Crystal & Symmetry & System & Method & Remark & Result \\
\hline
AgCl(100) & - & top Ag atom (originally bonded to 4 Cl) carrying 2 py (py = pyridine), 1.81 nm² cell & r²SCAN+rVV10 & a state may be metastable; the whole slab distorted, so it may not be the real surface & atomic charge of Ag from Bader analysis 0.58 e; total Bader charge on the ligands 0.25 e; distance the Ag atom is displaced outwards 2.30 angstrom; minimum bond length of the Ag atom to the surface 2.81 angstrom; residual coordination number of the Ag atom to the surface 1 \\
rhombohedral Bi2Te3 & - & Ag_Bi & r²SCAN+rVV10 & - & Bader charge on Ag for defect charge state q = -1 0.23 e; Bader charge on Ag for defect charge state q = -2 0.14 e \\
ordered PbZr0.5Ti0.5O3 & R3m, no. 160 & Ag_Ti & r²SCAN & - & Bader charge on Ag for defect charge state q = 0 1.45 e; Bader charge on Ag for defect charge state q = -2 1.04 e; Bader charge on Ag for defect charge state q = -3 0.61 e \\
ordered Ga0.875Al0.125As & F-43m, no. 216 & Ag_Al, alloy with an ordered atomic arrangement & r²SCAN & - & Bader charge on Ag for defect charge state q = -2 0.04 e \\